First-principles data

Formula  Case  Functional  Remark  Result
shorted thin-film capacitor of wurtzite-structured Ga0.67Sc0.33N(0001) with Ta-terminated TaC(111) as top and bottom electrodes  idealized single-domain stack with sharp interfaces, film of 8 cation planes with minority cations ordered in zigzag chains, its in-plane lattice imposed on TaC (NaCl prototype)  r2SCAN+rVV10  not checked against measurements  zero-field out-of-plane polarisation of the structure at the film centre, referenced to the layered hexagonal structure 112.1 μC cm⁻²; D (mid-film) 109.6 μC cm⁻²; out-of-plane strain at the film center relative to bulk with the same in-plane lattice parameters -0.3 %; mean out-of-plane polar cation–anion off-centring in the bulk material 0.58 angstrom
a shorted capacitor of wurtzite Al0.86Sc0.14N (0001) between Ir(111) electrodes  8 cation planes thick, ordered alloy with zigzag chains of the rarer cation, fcc Ir strained to fit the film, abrupt single-domain model  r2SCAN+rVV10  not checked against measurements  zero-field out-of-plane polarisation of the structure at the film centre, referenced to the layered hexagonal structure 124.4 μC cm⁻²; D (mid-film) 125.2 μC cm⁻²; out-of-plane strain at the film center relative to bulk with the same in-plane lattice parameters 0.0 %; mean out-of-plane polar cation–anion off-centring in the bulk material 0.56 angstrom
shorted thin-film capacitor of wurtzite-structured Al0.67Sc0.33N(0001) with Ti-terminated TiN(111) as top and bottom electrodes  8 cation planes thick, ordered alloy with zigzag chains of the rarer cation, rock-salt TiN strained to fit the film, abrupt single-domain model, with 1/3 H added for each outermost cation at its top interface, polarized toward the top interface  r2SCAN+rVV10  not checked against measurements; the electrode is strained by up to 5.6%  zero-field out-of-plane polarisation of the structure at the film centre, referenced to the layered hexagonal structure 110.8 μC cm⁻²; D (mid-film) 113.0 μC cm⁻²; out-of-plane strain at the film center relative to bulk with the same in-plane lattice parameters 0.6 %
parallel-plate capacitor of wurtzite-type AlN(0001) with both Pt(111) plates grounded  8 cation planes thick, fcc Pt strained to fit the film, abrupt single-domain model, with 1/3 N removed for each outermost cation at its top interface, polarized toward the top interface  r2SCAN+rVV10  not checked against measurements; an electrode reconstructed  zero-field out-of-plane polarisation of the structure at the film centre, referenced to the layered hexagonal structure 129.4 μC cm⁻²; D (mid-film) 124.6 μC cm⁻²; out-of-plane strain at the film center relative to bulk with the same in-plane lattice parameters -0.5 %
a shorted capacitor of wurtzite ZnO (0001) between Ti(0001) electrodes  8 cation planes thick, hcp Ti strained to fit the film, single domain  r2SCAN+rVV10  not checked against measurements; an electrode reconstructed; an interface reacted; carriers spilled into the film in r2SCAN+rVV10, so barriers and fields reflect a pinned band edge, not the interface  zero-field out-of-plane polarisation of the structure at the film centre, referenced to the layered hexagonal structure 87.1 μC cm⁻²; D (mid-film) 88.8 μC cm⁻²
parallel-plate capacitor of wurtzite-type Al0.67Sc0.33N(0001) with both Mo(110) plates grounded  8 cation planes thick, ordered alloy with zigzag chains of the rarer cation, at -2% biaxial strain, bcc Mo strained to fit the film, abrupt single-domain model  r2SCAN+rVV10  not checked against measurements; the electrode is strained by up to 6.3%  zero-field out-of-plane polarisation of the structure at the film centre, referenced to the layered hexagonal structure 122.1 μC cm⁻²; D (mid-film) 124.0 μC cm⁻²; out-of-plane strain at the film center relative to bulk with the same in-plane lattice parameters 0.3 %
short-circuited IrO2(100)/Pca2_1-Hf0.5Zr0.5O2(001)/IrO2(100) heterostructure with each electrode terminated by its O plane  8 cation planes thick, ordered alloy, rutile IrO2 strained to fit the film, abrupt single-domain model, polarization counted from cubic fluorite, with 1/2 N added for each outermost cation at its top interface, polarized toward the top interface  r2SCAN+rVV10  not checked against measurements  out-of-plane polarization Pz of the film's central structure, evaluated at zero field with cubic fluorite as the reference 46.8 μC cm⁻²; D (mid-film) 44.7 μC cm⁻²; out-of-plane strain at the film center relative to bulk with the same in-plane lattice parameters 0.0 %; mean out-of-plane polar cation–anion off-centring in the bulk material 0.29 angstrom